Formula	Symmetry	Functional	Result
Zr4GeTe5	C2/m, No. 12	r2SCAN+rVV10	mean Bader charge (Zr) 1.65 e; mean Bader charge (Ge) -1.84 e; mean Bader charge (Te) -0.95 e
Rb2Ca2Si3O9	Pc, No. 7	r²SCAN	mean Bader charge (Rb) 0.87 e; mean Bader charge (Ca) 1.62 e; mean Bader charge (Si) 3.31 e; mean Bader charge (O) -1.66 e
Ca3Zn4Ge4	Immm	r²SCAN	mean Bader charge (Ca) 1.36 e; mean Bader charge (Zn) 0.07 e; mean Bader charge (Ge) -1.09 e
Ba2AuZn3Sn4	P-4m2, No. 115	r²SCAN	mean Bader charge (Ba) 1.26 e; mean Bader charge (Au) -0.93 e; mean Bader charge (Zn) -0.11 e; mean Bader charge (Sn) -0.31 e
La3Mg5Ag2	P4/mbm	r²SCAN	mean Bader charge (La) 0.99 e; mean Bader charge (Mg) 0.49 e; mean Bader charge (Ag) -2.72 e
Nb3Ru4Zn	I4/mmm, No. 139	r²SCAN	mean Bader charge (Nb) 1.22 e; mean Bader charge (Ru) -0.98 e; mean Bader charge (Zn) 0.24 e
Ca5PdAu2	Pbam, No. 55	r²SCAN	mean Bader charge (Ca) 1.30 e; mean Bader charge (Pd) -2.36 e; mean Bader charge (Au) -2.08 e
HfTaV4	F-43m, No. 216	r²SCAN	mean Bader charge (Hf) 1.11 e; mean Bader charge (Ta) -0.13 e; mean Bader charge (V) -0.24 e